| formula | space group | theory | result |
|---|---|---|---|
| triclinic Sr4Pd4O11 | P1, triclinic | HSE | computed minimum direct band gap 0.73 eV; computed electronic band gap E_g with SOC included 0.47 eV; computed minimum direct band gap with spin-orbit coupling 0.71 eV |
| cubic Ce6Ni6P17 | I-43m, cubic | r²SCAN | net magnetic moment μ 0.07 Bohr magnetons per atom |
| CrCo2Ni9 | P4/mmm | r²SCAN | Fermi-level DOS projected onto Cr 3d orbitals (per eV per Cr atom) 2.63; Fermi-level DOS projected onto Co 3d orbitals (per eV per Co atom) 0.91; Fermi-level DOS projected onto Ni 3d orbitals (per eV per Ni atom) 0.85 |
| rhombohedral AgIn2S3Cl | R-3m, rhombohedral | r²SCAN | average electron effective mass 0.20 m_e |
| LiAmF4 | I41/a | r²SCAN | formation enthalpy -3.73 eV per atom |
| UVF6 | Fm-3m | r2SCAN+U | atomic volume 19.3 A^3/atom |
| tetragonal Sr2Pd4CuSi3 | P-4m2, tetragonal | r²SCAN | reflectance (λ = 450 nm) 44 %; reflectance (λ = 550 nm) 57 %; reflectance (λ = 633 nm) 64 %; reflectance (λ = 650 nm) 65 % |
| orthorhombic Sc3Ag | Immm, orthorhombic | r²SCAN | avg. Bader vol. (Sc) 16.2 Å3; avg. Bader vol. (Ag) 34.4 Å3 |
| orthorhombic CaNiSbO(PO4)2 | Pnma, orthorhombic | r2SCAN+U | size of the spin moment per nickel atom with spin-orbit interaction included 1.73 Bohr magnetons |
| Sr3Ga4Sn2 | C2/m | r²SCAN | volume-specific absorption cross-section σ_abs/V of a small sphere in H₂O (400–700 nm) 12 μm²/μm³; volume-specific absorption cross-section σ_abs/V of a small sphere in H₂O (700–1350 nm) 5.8 μm²/μm³ |
| orthorhombic Sr2Ni2Au | Immm, orthorhombic | r²SCAN | atomic volume 21.7 A^3/atom |
| Ag6Se2ClF | R3 | r²SCAN | closest Ag–F contact distance 2.49 Å; closest Ag–Se contact distance 2.60 Å; closest Ag–Cl contact distance 2.80 Å |
| tetragonal La8GeP5 | I-4, tetragonal | r2SCAN+rVV10 | K 68.2 GPa |
| monoclinic Ag3OsBr2Cl6 | C2/m, monoclinic | HSE | computed bandgap energy 0.49 eV |
| trigonal Sr3Al2TiO9 | P-3m1, trigonal | r²SCAN | Al 3p orbital occupancy per atom 0.6; occupied Al 3p band center relative to the Fermi level -3.69 eV; Ti 3d orbital occupancy per atom 2.0; occupied Ti 3d band center relative to the Fermi level -3.10 eV; O 2p orbital occupancy per atom 5.1; occupied O 2p band center relative to the Fermi level -2.09 eV |
| orthorhombic Y2In3Ge | Pmm2, orthorhombic | r²SCAN | crystal density 6.67 g/cc |